DFT results

Within transition-state theory on rev-vdW-DF2//r2SCAN+rVV10, H2O adsorbed on a full inhibitor layer of butanoic acid (bound by nPrCOOH → C4H7O2* + ½ H2; 6.1 per nm²) on clean (111) surface of copper (1.48 nm² cell, gas at 10 Pa) (remark: r2SCAN+rVV10 missed its lab check on layers' densities and losses; includes a rearrangement of the surface; may be too slow, as its settled product isn't used) is found to have a log10 of the equilibrium fractional coverage by the intact molecule, ignoring reactions (250 °C) of -7.2.
Bis(acetylacetonato)dioxomolybdenum adsorbed on a full inhibitor layer of butanethiol (bound by BuSH → C4H9S* + ½ H2; 6.1 per nm²), less one molecule per cell, on bare W(110) (1.48 nm² cell) was studied in rev-vdW-DF2//r2SCAN+rVV10 (remark: not checked against measurements; the reference layer relaxed to a lower form), where its molecular adsorption energy (negative if bound) equals -0.80 eV.
H2 adsorbed on amorphous HfO2 at 6.7 OH per nm² with surface O-MoO2Br* formed via O-H* + MoO2Br2 → O-MoO2Br* + HBr (1.19 nm² cell, gas at 10 Pa) was studied in transition-state theory on optB88-vdW//r2SCAN+rVV10 (remark: not checked against measurements; one patch of a glass that a learned potential made), where its log10 of the equilibrium fractional coverage by the intact molecule, ignoring reactions (250 °C) equals -7.3.
Within rev-vdW-DF2//r2SCAN+rVV10, dimethylbis(methylcyclopentadienyl)hafnium adsorbed on a full inhibitor layer of aniline (bound by aniline → C6H6N* + ½ H2; 1.9 per nm²), less one molecule per cell, on clean (0001) surface of ruthenium (1.57 nm² cell) (remark: not checked against measurements) is found to have a molecular adsorption energy (negative if bound) of -1.72 eV.
Tris(methylcyclopentadienyl)yttrium adsorbed on a-Si3N4 slab terminated by NH2 (4.3 nm⁻²) and NH (4.3 nm⁻²) (1.16 nm² cell) was studied in HSE06-D3(BJ)//r2SCAN+rVV10 (remark: not checked against measurements; one patch of a glass that a learned potential made; the reference surface relaxed to a lower form; the slab has a lower form), where its molecular adsorption energy (negative if bound) equals -1.60 eV.
RuO4 adsorbed on a full inhibitor layer of acetic acid (bound by AcOH → C2H3O2* + ½ H2; 5.6 per nm²), less one molecule per cell, on bare TiN(100) slab (1.78 nm² cell) was studied in transition-state theory on optB88-vdW//r2SCAN+rVV10 (remark: not checked against measurements; its electronic state is in doubt; with estimated vibrations), where its Arrhenius activation energy of molecular desorption (250 °C) equals 4.67 eV, its log10 of the rate constant of molecular desorption in s⁻¹ (150 °C) equals -37.9, its log10 of the rate constant of molecular desorption in s⁻¹ (250 °C) equals -27.2 and its log10 of the rate constant of molecular desorption in s⁻¹ (350 °C) equals -20.0.
Within RPBE//r2SCAN+rVV10, the reaction BuSH → SBu* + H* (by S-H scission; BuSH = butanethiol) on bare NiAl(110) (0.92 nm² cell) (remark: not checked against measurements) is found to have a reaction energy (from the separated reactants to the adsorbed products, with the surface annealed) of -0.61 eV.
Within transition-state theory on r2SCAN+rVV10, the reaction Si-H* + Hf(MeCp)2Me(OMe) → Si-OMe* + HfH(MeCp)2Me (Hf(MeCp)2Me(OMe) = methoxo(methyl)bis(methylcyclopentadienyl)hafnium) on α-cristobalite SiO2(101) with 4.9 Si-H per nm² (1.63 nm² cell, gas at 10 Pa) (remark: this method missed its lab check on sticking probabilities; a lower path may exist) is found to have a Arrhenius activation energy of the reaction from the adsorbed state (250 °C) of 1.11 eV, a log10 of the prefactor of the reaction from the adsorbed state in s⁻¹ (250 °C) of 10.0, a log10 of the rate constant of the reaction from the adsorbed state in s⁻¹ (250 °C) of -0.7, a log10 of the reverse rate constant in s⁻¹ (250 °C) of 3.0 and a log10 of the reaction probability per collision (250 °C) of -14.1.
Within transition-state theory on optB88-vdW//r2SCAN+rVV10, the reaction Ru(EtCp)2 → Ru(EtCp)* + EtCp* (Ru(EtCp)2 = bis(ethylcyclopentadienyl)ruthenium) on clean (111) surface of iridium (1.02 nm² cell, gas at 10 Pa) (remark: r2SCAN+rVV10 missed its lab check on sticking probabilities; a higher saddle may lie on the way; crowded by its periodic images) is found to have a log10 of the reverse rate constant in s⁻¹ (250 °C) of 4.0 and a log10 of the reaction probability per collision (250 °C) of 0.0.
The reaction O-H* + MoO2Br2 → O-MoO2Br* + HBr on wurtzite-type CoO(0001) surface with a bridging OH coverage of 5.7 nm⁻² (model of the native oxide of Co) (1.40 nm² cell) was studied in r2SCAN+rVV10 (remark: other bonds change too), where its length of the new Mo-O bond in the product equals 1.74 Å.
Within r2SCAN+rVV10, the reaction HfCl4 → HfCl3* + Cl* at a full inhibitor layer of (dimethylamino)trimethylsilane (bound by SiMe3(NMe2) + H* → SiC3H9* + C2H7N; 2.8 per nm²) on hydroxylated wurtzite ZnO(0001) (5.6 bridging OH/nm²) (1.44 nm² cell) (remark: not checked against measurements; a product has no bond to the surface, and might desorb; a surface atom is drawn up, over an unknown barrier; the polar slab has an unscreened field) is found to have a reaction energy (from the separated reactants to the adsorbed products) of -0.66 eV.
Trimethylindium adsorbed on a full inhibitor layer of (dimethylamino)trimethylsilane (bound by SiMe3(NMe2) + H* → SiC3H9* + C2H7N; 2.7 per nm²) on a-Al2O3 with a surface OH coverage of 7.2 per nm² (1.11 nm² cell) was studied in transition-state theory on ωB97M-V//r2SCAN+rVV10 (remark: not checked against measurements; one patch of a glass that a learned potential made; the slab has a lower form; with estimated vibrations), where its Arrhenius activation energy of molecular desorption (250 °C) equals 0.60 eV, its log10 of the rate constant of molecular desorption in s⁻¹ (150 °C) equals 9.2, its log10 of the rate constant of molecular desorption in s⁻¹ (250 °C) equals 10.6 and its log10 of the rate constant of molecular desorption in s⁻¹ (350 °C) equals 11.5.